product complex of the gas-phase protolysis RuCp2 + CH3OH → Ru(CH3O)Cp + CpH, calculated as a singlet by PW6B95-D3(BJ)//ωB97X-D3(BJ) (remark: not checked against measurements) → 298 K enthalpy referenced to the isolated reactants 148.7 kJ/mol
the reactant complex of the gas-phase reaction HfCpCl3 + SiH(NH2)3 → HfHCpCl2 + SiCl(NH2)3, singlet; second reactant: a molecular model of a hydride on nitride; surface modeled: silicon nitride by ωB97M-V//ωB97X-D3(BJ) (remark: not checked against measurements) → 298 K enthalpy referenced to the isolated reactants -69.1 kJ/mol
reactant complex of the gas-phase ligand exchange Al(CH3CH(CH3)O)(CH3)2 + Zn(C2H5)2 → Al(C2H5)(CH3)2 + Zn(CH3CH(CH3)O)(C2H5), calculated as a singlet by PBE0-D3(BJ)//ωB97X-D3(BJ) (remark: not checked against measurements) → 298 K enthalpy referenced to the isolated reactants -50.0 kJ/mol
product complex of the vapor-phase ligand redistribution WOCl4 + AlI3 → WOCl3I + AlClI2, calculated as a singlet by r2SCAN-D4//ωB97X-D3(BJ) (remark: not checked against measurements) → 298 K enthalpy referenced to the isolated reactants -75.4 kJ/mol
the reactant complex of the gas-phase reaction HfCl4 + Si(OH)(OSiH3)3 → Hf(OH)Cl3 + SiCl(OSiH3)3, singlet; second reactant: a molecular model of a lone silanol; surface modeled: silica by ωB97M-V//ωB97X-D3(BJ) (remark: not checked against measurements) → 298 K enthalpy referenced to the isolated reactants -92.0 kJ/mol
an intermediate of the gas-phase ligand exchange RuCl2(CO)3 + AlH3 → RuHCl(CO)3 + AlH2Cl, singlet, with both the old and the new bonds by r2SCAN-D4//ωB97X-D3(BJ) (remark: not checked against measurements) → 298 K enthalpy referenced to the isolated reactants -234.9 kJ/mol
the product complex of the gas-phase ligand exchange WOF4 + AlH3 → WH(O)F3 + AlH2F, singlet by PBE0-D3(BJ)//ωB97X-D3(BJ) (ωB97X-V for some structures) (remark: not checked against measurements) → 298 K enthalpy referenced to the isolated reactants -154.4 kJ/mol
an intermediate of the gas-phase reaction MoOF4 + HOSiH2OSiH2OH → MoO(OSiH2OSiH2OH)F3 + HF, singlet, whose only reacting bonds are the old H-O and the new H-F, off the path; path: proton relay through the neighboring OH; second reactant: a molecular model of a pair of neighbouring silanols; surface modeled: silica by r2SCAN-D4//ωB97X-D3(BJ) (remark: not checked against measurements) → 298 K enthalpy referenced to the isolated reactants -81.9 kJ/mol
reactant complex of the gas-phase reaction Si(CH3)3(N(CH3)2) + Si(OH)(NH2)3 → Si(CH3)3(OSi(NH2)3) + HN(CH3)2, singlet; second reactant: a molecular model of a silanol on nitride; surface modeled: silicon nitride by PBE0-D3(BJ)//ωB97X-D3(BJ) (remark: not checked against measurements) → 298 K enthalpy referenced to the isolated reactants -40.2 kJ/mol
product complex of the vapor-phase ligand redistribution WO2Cl2 + Zn(C2H5)2 → WO2(C2H5)Cl + Zn(C2H5)Cl, calculated as a singlet by r2SCAN-D4//ωB97X-D3(BJ) (remark: not checked against measurements) → 298 K enthalpy referenced to the isolated reactants -109.3 kJ/mol
product complex of the vapor-phase ligand redistribution MoBr4 + AlH(CH3)2 → MoHBr3 + Al(CH3)2Br, triplet multiplicity by ωB97M-V//ωB97X-D3(BJ) (remark: not checked against measurements) → 298 K enthalpy referenced to the isolated reactants -139.3 kJ/mol
the product complex of the gas-phase reaction CoCp2 + Si(OH)(NH2)3 → Co(OSi(NH2)3)Cp + CpH, doublet; second reactant: a molecular model of a silanol on nitride; surface modeled: silicon nitride by r2SCAN-D4//ωB97X-D3(BJ) (remark: not checked against measurements) → 298 K enthalpy referenced to the isolated reactants 41.7 kJ/mol
reactant complex of the gas-phase reaction Hf(N(CH3)2)3Cp + Si(NH2)4 → Hf(NHSi(NH2)3)(N(CH3)2)2Cp + HN(CH3)2, singlet; second reactant: a molecular model of an amino group; surface modeled: silicon nitride by PW6B95-D3(BJ)//ωB97X-D3(BJ) (remark: not checked against measurements) → 298 K enthalpy referenced to the isolated reactants -56.9 kJ/mol
intermediate species in the gas-phase formation of Rh(SiClF2)(CO)2 from RhCl(CO)2 and SiF2 via insertion, singlet, both breaking and forming bonds present by PBE0-D3(BJ)//ωB97X-D3(BJ) (remark: not checked against measurements) → 298 K enthalpy referenced to the isolated reactants -219.0 kJ/mol
product complex of the gas-phase reaction RuCp2 + Si(NH2)4 → Ru(NHSi(NH2)3)Cp + CpH, singlet; second reactant: a molecular model of an amino group; surface modeled: silicon nitride by PW6B95-D3(BJ)//ωB97X-D3(BJ) (remark: not checked against measurements) → 298 K enthalpy referenced to the isolated reactants 165.8 kJ/mol
reactant complex of the gas-phase reaction Hf(CH3)2Cp2 + Si(OH)(CH3)(OSiH3)2 → Hf(OSi(CH3)(OSiH3)2)(CH3)2Cp + CpH, singlet; second reactant: a molecular model of a silanol beside a methyl; surface modeled: a low-k organosilicate by PW6B95-D3(BJ)//ωB97X-D3(BJ) (remark: not checked against measurements) → 298 K enthalpy referenced to the isolated reactants -30.7 kJ/mol
product complex of the gas-phase silylation Cu(Me-amd) + Si2H6 → Cu(SiH3) + SiH3N(C(CH3)(NCH3))(CH3), singlet; Me-amd: N,N'-dimethylacetamidinate by ωB97M-V//ωB97X-D3(BJ) (remark: not checked against measurements) → 298 K enthalpy referenced to the isolated reactants -182.8 kJ/mol
ligand-exchange intermediate for MoO2F2(g) + BH3(g) → MoH(O)2F(g) + BH2F(g), singlet, both breaking and forming bonds present by r2SCAN-D4//ωB97X-D3(BJ) (remark: not checked against measurements) → 298 K enthalpy referenced to the isolated reactants -64.9 kJ/mol
encounter complex of W(CO)5 and CH3OH en route to the oxidative-addition product WH(CH3O)(CO)5 in the gas phase, calculated as a singlet by PW6B95-D3(BJ)//ωB97X-D3(BJ) (remark: not checked against measurements) → 298 K enthalpy referenced to the isolated reactants -96.2 kJ/mol
intermediate of the gas-phase ligand exchange Al(CH3CH(CH3)O)(CH3)2 + AlCl3 → Al(CH3)2Cl + Al(CH3CH(CH3)O)Cl2, singlet, both breaking and forming bonds present by PW6B95-D3(BJ)//ωB97X-D3(BJ) (remark: not checked against measurements) → 298 K enthalpy referenced to the isolated reactants -229.2 kJ/mol
product complex for the gas-phase silylation reaction Co(CH2CHCH2)(CO)3 + SiH4 → Co(SiH3)(CO)3 + CH3CHCH2, calculated as a singlet by r2SCAN-D4//ωB97X-D3(BJ) (remark: not checked against measurements) → 298 K enthalpy referenced to the isolated reactants -69.1 kJ/mol
reactant complex of the gas-phase abstraction Ir(EtCp)(chd) + OH → Ir(cyclo[C(CH2CH2)CHCHCHCH])(chd) + H2O, doublet; chd: 1,3-cyclohexadiene by ωB97M-V//ωB97X-D3(BJ) (remark: not checked against measurements) → 298 K enthalpy referenced to the isolated reactants -62.5 kJ/mol
ligand-exchange intermediate for TaF5(g) + Al(CH3)2Cl(g) → TaClF4(g) + Al(CH3)2F(g), singlet, both breaking and forming bonds present by r2SCAN-D4//ωB97X-D3(BJ) (remark: not checked against measurements) → 298 K enthalpy referenced to the isolated reactants -127.5 kJ/mol
ligand-exchange intermediate for Pt(CH2CHCH2)2(g) + AlCl3(g) → Pt(CH2CHCH2)Cl(g) + Al(CH2CHCH2)Cl2(g), singlet, both breaking and forming bonds present by ωB97M-V//ωB97X-D3(BJ) (remark: not checked against measurements) → 298 K enthalpy referenced to the isolated reactants -103.7 kJ/mol
product complex of the gas-phase ligand exchange Ru(C2H5)Cp(CO)2 + AlH(CH3)2 → RuHCp(CO)2 + Al(C2H5)(CH3)2, calculated as a singlet by ωB97M-V//ωB97X-D3(BJ) (remark: not checked against measurements) → 298 K enthalpy referenced to the isolated reactants -111.7 kJ/mol
the reactant complex of the gas-phase abstraction Pt(CH3)2(cod) + H → Pt(cyclo[CH2CH2CHCHCH2CHCHCH])(CH3)2 + H2, doublet; cod: 1,5-cyclooctadiene by PBE0-D3(BJ)//ωB97X-D3(BJ) (remark: not checked against measurements) → 298 K enthalpy referenced to the isolated reactants -92.4 kJ/mol
product complex of the gas-phase ligand exchange Pt(CH3)3Cp + AlH3 → PtH(CH3)3 + AlH2Cp, calculated as a singlet by PBE0-D3(BJ)//ωB97X-D3(BJ) (remark: not checked against measurements) → 298 K enthalpy referenced to the isolated reactants -150.2 kJ/mol
an intermediate of the gas-phase ligand exchange WF6 + AlH(CH3)2 → WHF5 + Al(CH3)2F, singlet, with both the old and the new bonds by PW6B95-D3(BJ)//ωB97X-D3(BJ) (remark: not checked against measurements) → 298 K enthalpy referenced to the isolated reactants -96.8 kJ/mol
encounter complex of CoCl2 and NH3 en route to the oxidative-addition product CoH(NH2)Cl2 in the gas phase, quartet spin state by PW6B95-D3(BJ)//ωB97X-D3(BJ) (remark: not checked against measurements) → 298 K enthalpy referenced to the isolated reactants -110.5 kJ/mol
pre-reactive complex in the gas-phase reaction of AlF3 with (CH3)2NNH2 forming Al(CH3N(CH3)NH)F2 and HF, calculated as a singlet by r2SCAN-D4//ωB97X-D3(BJ) (remark: not checked against measurements) → 298 K enthalpy referenced to the isolated reactants -190.0 kJ/mol
reactant complex of the gas-phase reaction Hf(CH3)2Cp2 + Si(OH)(OSiH3)3 → Hf(OSi(OSiH3)3)(CH3)Cp2 + CH4, singlet; second reactant: a molecular model of a lone silanol; surface modeled: silica by ωB97M-V//ωB97X-D3(BJ) (remark: not checked against measurements) → 298 K enthalpy referenced to the isolated reactants -30.8 kJ/mol
the reactant complex of the gas-phase protolysis Cu(iPr-amd) + N2H4 → Cu(NH2NH) + HiPr-amd, singlet; HiPr-amd: N,N'-diisopropylacetamidine, iPr-amd: N,N'-diisopropylacetamidinate by r2SCAN-D4//ωB97X-D3(BJ) (remark: not checked against measurements) → 298 K enthalpy referenced to the isolated reactants -150.5 kJ/mol